Simulation summary

| compound | symmetry | system | method | remark | work function [eV] |
|---|---|---|---|---|---|
| cubic PtBaGe(001) surface | P2₁3 | d_slab = 13.5 Å | DFT (PBEsol) | - | 3.1 |
| orthorhombic In₆Ti₅Hf(001) surface | Immm | d_slab = 6.3 Å | r²SCAN+SOC | - | 4.1 |
| hexagonal NiCo₅(101̄0) surface | P6̄2m | d_slab = 7.4 Å | BEEF-vdW | - | 4.5 |
| orthorhombic MoNbTaP₃(010) surface | Amm2 | d_slab = 6.5 Å | DFT (r2SCAN) | doubtful: the cells may differ in a second way, such as a distortion that only some of them made, so their differences needn't come from the stated change | 4.3 |
| CuAgBaSb₂ | - | thin (100)-oriented layer, thickness ≈ 7 Å, indices referred to the ordered cell, Li substituted for the outermost Cu | hybrid DFT (HSE06) | - | 4.0 |
| tetragonal Ni₃Pt₂Co₂(101) surface | I4/mmm | d_slab = 7.8 Å | DFT (PBEsol) | - | 4.8 |
| tetragonal Co₂CsP₂(100) surface | I4/mmm | d_slab = 7.3 Å | DFT (LDA) | - | 3.7 |
| monoclinic La₆NSe₃S₂(010) surface | C2/m | d_slab = 18.4 Å | WC | - | 2.4 |
| Nb₂Ta₂C₃ | - | thin (112̄0)-oriented layer, thickness ≈ 8 Å, indices referred to the ordered cell, Ti substituted for the outermost Ta | DFT (r2SCAN) | - | 3.3 |
| AuAg3 | C2/m | (010) surface, 8.6 Å film | DFT (r2SCAN) | - | 4.3 |
| hexagonal GaNiLa(112̄0) surface | P6₃/mmc | d_slab = 8.5 Å | hybrid DFT (HSE06) | - | 3.6 |
| RuFeRhGa | F-43m | (110) surface, 4.2 Å film | hybrid DFT (HSE06) | doubtful | 4.6 |
| monoclinic Mo₄V(100) surface | C2/m | d_slab = 6.3 Å | DFT (PBEsol) | - | 4.2 |
| rhombohedral Zn₂CuAg(112̄0) surface | R3̄m | d_slab = 5.5 Å | SOGGA | - | 4.3 |
| monoclinic Ti₂CrTe₄(110) surface | C2/m | d_slab = 3.6 Å | DFT (PBEsol) | - | 4.6 |
| monoclinic SnNiAuIn(010) surface | C2/m | d_slab = 4.1 Å | DFT (PBEsol) | - | 4.3 |
| MgZr4Zn | P4/mmm | (110) surface, 4.4 Å film | hybrid DFT (HSE06) | - | 3.6 |
| monoclinic NiCoRu₂Ge₄(010) surface | Cm | d_slab = 5.6 Å | DFT (r2SCAN) | - | 4.8 |
| tetragonal PtRh₂(100) surface | I4/mmm | d_slab = 5.4 Å | mBEEF | - | 5.0 |
| rhombohedral Co₆Ru(101̄1) surface | R3̄ | d_slab = 12.4 Å | GAM | - | 4.1 |
| AgAl | - | (100) film, about 9 Å thick ({110} on the underlying cubic axes), with In for the outermost Al | DFT (PBEsol) | - | 4.2 |
| orthorhombic VZrHfN₃(010) surface | Imm2 | d_slab = 8.9 Å | mBEEF | - | 2.2 |
| Zr2Ti4MoN7 | C2/m | (100) surface, 9.6 Å film | MS0 | - | 2.8 |
| Sc5BiTe4 | Immm | (010) surface, 5.8 Å film | hybrid DFT (HSE06) | - | 3.6 |
| tetragonal SnPd₂Sc₂(100) surface | P4/mbm | d_slab = 7.5 Å | rev-vdW-DF2 | - | 3.8 |
| Y3Co | Pnma | (001) surface, 12.3 Å film | r²SCAN+rVV10 | - | 3.4 |
| tetragonal CoRhP(100) surface | P4/nmm | d_slab = 14.0 Å | hybrid DFT (HSE06) | - | 5.0 |
| tetragonal Sn₅As₄P(110) surface | I4/mmm | d_slab = 11.3 Å | BEEF-vdW | - | 4.7 |
| orthorhombic IrLaCa₂(001) surface | Pnma | d_slab = 9.8 Å | HSE12s | - | 2.7 |
| tetragonal Ga₂CuPd₃(110) surface | P4/mmm | d_slab = 8.9 Å | DFT (LDA) | - | 5.0 |
| monoclinic BiCsN(110) surface | C2/m | d_slab = 9.2 Å | vdW-DF3-opt2 | - | 2.3 |
| tetragonal ScBaSi(101) surface | P4/nmm | d_slab = 8.0 Å | DFT (r2SCAN) | - | 3.4 |